| compound | space group | case | method | result |
|---|---|---|---|---|
| NbNiGe | Pnma | - | PBEsol+DMFT | maximum dynamically screened moment of a d shell in the paramagnetic state 0.112 μ_B; max. d-shell μ_inst 1.734 μ_B; m*/m_band 1.207 |
| HfTiC2 | R3m | Mn on the Ti site (site 1 of 4), with 8.33% manganese | r²SCAN | DOS within ~0.4 eV of EF 0.140 states/eV per atom; electron spin polarization in an energy window around EF 3.14 %; total spin magnetic moment of the cell 2.804 μ_B; maximum spin magnetic moment on a single atom 2.767 μ_B |